Simulation summary

RbFePuS3 (No. 11) by r2SCAN+rVV10 => plasma energy 0.24 eV, root-mean-square Fermi velocity 0.86 ×10⁵ m/s, electrical resistivity times electron MFP 857 ×10⁻¹⁶ Ω m², ωp,min 0.09 eV, highest plasma frequency ωp in any direction 0.29 eV, resistivity scaling figure of merit ρλ for the best axis 525 ×10⁻¹⁶ Ω m²
Er (P63/mmc) by r2SCAN meta-GGA => plasma energy 3.44 eV, root-mean-square Fermi velocity 4.11 ×10⁵ m/s, electrical resistivity times electron MFP 17.4 ×10⁻¹⁶ Ω m², ωp,min 3.21 eV, highest plasma frequency ωp in any direction 3.87 eV, resistivity scaling figure of merit ρλ for the best axis 14.6 ×10⁻¹⁶ Ω m²
FeCuAl2 (No. 123) by r2SCAN meta-GGA => plasma energy 4.94 eV, root-mean-square Fermi velocity 6.62 ×10⁵ m/s, electrical resistivity times electron MFP 13.9 ×10⁻¹⁶ Ω m², ωp,min 2.88 eV, highest plasma frequency ωp in any direction 5.70 eV, resistivity scaling figure of merit ρλ for the best axis 10.6 ×10⁻¹⁶ Ω m²
Y3ScIn4 (P4/mmm) by r2SCAN meta-GGA => plasma energy 3.33 eV, root-mean-square Fermi velocity 4.69 ×10⁵ m/s, electrical resistivity times electron MFP 25.1 ×10⁻¹⁶ Ω m², ωp,min 2.66 eV, highest plasma frequency ωp in any direction 3.62 eV, resistivity scaling figure of merit ρλ for the best axis 22.0 ×10⁻¹⁶ Ω m²